Simulation summary

Q: What does PET-MAD-S 1.6 (machine-learned potential) give for Ba₂MgSb₂ (space group Cmc2₁) (remark: without LO-TO splitting)?
A: The maximum zone-center phonon frequency (no LO-TO splitting) is 230 1/cm.

Task: estimate the HSE06 hybrid DFT result for RuPd5GeSi2 (space group Amm2).
Answer: computed E_gap 0.0 eV

Q: What does AM05 give for ScNb₂Zn₆ (space group P6/mmm) (remark: doubtful: it includes the strain energy of another functional's geometry)?
A: The ΔE_f is -0.2 eV per atom.

Task: estimate the r2SCAN meta-GGA result for In₇Sn₂ (space group P3̄1m) (+1.6% (112̄0) biaxial strain, out-of-plane dimension fixed).
Answer: lowest zone-centre optic mode frequency (negative when imaginary) 25.64 1/cm

Q: What does r2SCAN meta-GGA give for InGaAl₂N₄ (space group P4̄2m) (pressure: 5 GPa)?
A: The volume change is -2.482 %.

Q: What does GGA-PBEsol give for LaZn (space group Pm3̄m) (remark: without LO-TO splitting)?
A: The maximum zone-center phonon frequency (no LO-TO splitting) is 123 1/cm.

Q: What does r2SCAN meta-GGA give for TiSn (space group P63/mmc)?
A: The density ρ is 6.221 g/cm3, the nearest-neighbor distance averaged over all atoms is 2.813 Å, the length of lattice vector a is 3.916 Å, the unit cell dimension c is 6.696 Å and the average distance from the Sn site to its 6 nearest neighbors is 2.813 Å.

Task: estimate the HSE06 hybrid DFT result for MgRu₂Ge₂ (space group I4/mmm).
Answer: computed E_gap 0.0 eV

Task: estimate the GGA-PBEsol result for KY₂NbO₆ (space group R3).
Answer: bulk modulus K 114 GPa

Task: estimate the GGA-PBEsol result for Cd₂Zn₃S₄Se (space group I4̄m2).
Answer: computed E_gap 1.2 eV

Q: What does GGA-PBEsol give for CsKIn₂Pb₂ (space group P4mm)?
A: The bulk modulus K is 16 GPa.

Task: estimate the HSE06 hybrid DFT result for MgCaSe₂ (space group R3m).
Answer: computed minimum direct band gap 3.522 eV

Q: What does HSE06 hybrid DFT give for LaHgS₂ (space group Pmma)?
A: The ΔE_f is -1.1 eV per atom.

Q: What does GGA-PBEsol give for BeCd₆SeTe₆ (space group R3m)?
A: The average electron effective mass is 0.08 m0.

Task: estimate the GGA-PBEsol result for MgCuIn (space group F4̄3m).
Answer: ΔE_f -0.1 eV per atom

Task: estimate the r2SCAN meta-GGA result for HfWGaC (space group P3̄m1).
Answer: bulk resistivity at room temperature 42 μΩ-cm

Q: What does MACE-MPA-0 (machine-learned potential) give for La₂GdAl₃Te₆ (space group P1)?
A: The transverse acoustic velocity v_T in polycrystalline form is 2.133 km/s and the elastic-constant Debye temperature T_D is 229.4 K.

Task: estimate the HSE06 hybrid DFT result for KNaPH (space group P3m1).
Answer: computed E_gap 1.8 eV

Task: estimate the r²SCAN+D3(BJ) result for In₂Ga₂SSe₃ (space group Pm) ((001) biaxial strain, ε = -2%).
Answer: computed minimum direct band gap 1.504 eV

Q: What does HSE06 hybrid DFT give for Pb2HfTiO6 (space group Cm) (remark: doubtful: it includes the strain energy of another functional's geometry)?
A: The energy relative to the composition-weighted average of PbHfO₃ and PbTiO₃ in their Ima2 forms is 3.171 meV per atom.

Task: estimate the GGA-PBEsol result for CoNiW₂As₄ (space group P3̄m1) (using the CoNiW₂P₄ cell parameters).
Answer: lowest zone-centre optic mode frequency (negative when imaginary) 111.7 1/cm

Task: estimate the PBEsol+D3(BJ) result for BeZnTe₂ (space group R3m) ((0001) biaxial strain, ε = +2.4%).
Answer: strain energy per atom 9.786 meV per atom and mean biaxial stress (tension positive) 2.775 GPa

Q: What does BLYP give for gallium orthophosphate (GaPO₄) (space group I4̄)?
A: The ΔE_f is -2.0 eV per atom.
Measurements on GaPO4 (trigonal, P3121) find a formation enthalpy of -1413 kJ/mol.

Q: What does GGA-PBEsol give for MgPt₆Al (space group P4/mmm)?
A: The cell volume per atom is 15 Å³ per atom.